{"formula": "SnZn2Ba", "sg": "#166", "xc": "HSE06", "calculated E_gap [eV]": 0.00}
{"formula": "Sn3Bi2P6", "sg": "#160", "case": "using the Bi2Sn3As6 cell parameters", "xc": "vdW-DF2", "calculated E_gap [eV]": 0.00}
{"formula": "full-Heusler Fe2MnSi", "case": "+1.5% uniaxial deformation along [001], cell otherwise fixed", "xc": "PBEsol+DMFT", "calculated E_gap [eV]": 0.00}
{"formula": "HgSnSe", "sg": "Cmme", "case": "at 1.5 GPa", "xc": "HSE06", "calculated E_gap [eV]": 0.00}
{"formula": "Si2AsN3", "sg": "#4", "xc": "HSE06", "calculated E_gap [eV]": 3.00}
{"formula": "Cd4SeS3", "sg": "#215", "xc": "evGW0@r2SCAN", "calculated E_gap [eV]": 1.90}
{"formula": "Si2CGe", "sg": "I-42d", "xc": "HSE06", "calculated E_gap [eV]": 1.17}
{"formula": "Cu2SiS2Te", "sg": "#44", "case": "pressure: 4 GPa", "xc": "HSE06", "calculated E_gap [eV]": 1.59}
{"formula": "Zn4CdTe5", "sg": "#44", "xc": "HISS", "calculated E_gap [eV]": 2.39}
{"formula": "Sn3Si2Ge", "sg": "#44", "case": "(001) biaxial strain, ε∥ = -1.5%, ε⊥ = 0", "xc": "r²SCAN", "calculated E_gap [eV]": 0.50}
{"formula": "Ga2NiBa", "sg": "#166", "case": "using the BaIrGa2 cell parameters", "xc": "r²SCAN", "calculated E_gap [eV]": 0.00}
{"formula": "Pt4Si3Ge", "sg": "R3m", "xc": "PBEsol", "calculated E_gap [eV]": 0.00}
{"formula": "Ca4AsS2Cl", "sg": "#139", "xc": "mTASK", "calculated E_gap [eV]": 2.89}
{"formula": "Ca3SrS4", "sg": "#123", "case": "+1.5% uniaxial deformation along [110], cell otherwise fixed", "xc": "HSE06", "calculated E_gap [eV]": 3.45}
{"formula": "NbVN2", "sg": "#25", "case": "using the TaNbN2 cell parameters", "xc": "HSE12s", "calculated E_gap [eV]": 0.00}
{"formula": "HgMgS2", "sg": "#160", "case": "pressure: 2 GPa", "xc": "PBEsol0", "calculated E_gap [eV]": 2.36}
{"formula": "Cd3MgTe3S", "sg": "#8", "xc": "GW (G₀W₀@PBEsol)", "calculated E_gap [eV]": 1.83}
{"formula": "CuNO3", "sg": "#167", "xc": "HSE06", "calculated E_gap [eV]": 2.06}
{"formula": "CdMg2S3", "sg": "#9", "xc": "HSE06", "calculated E_gap [eV]": 3.59}
{"formula": "Ga3In2N4Sb", "sg": "Imm2", "xc": "HSE12s", "calculated E_gap [eV]": 0.00}
{"formula": "PtCuRu2O8", "sg": "#71", "case": "(100) biaxial strain, ε = -1%", "xc": "PBEsol", "calculated E_gap [eV]": 0.00}
{"formula": "Mo2Zr5", "sg": "#139", "xc": "LDA", "calculated E_gap [eV]": 0.00}
{"formula": "Y2GeBrCl", "sg": "#12", "xc": "MN12-SX", "calculated E_gap [eV]": 0.63}
{"formula": "CsO2Cl", "sg": "Cmcm", "xc": "HISS+SOC", "calculated E_gap [eV]": 5.07}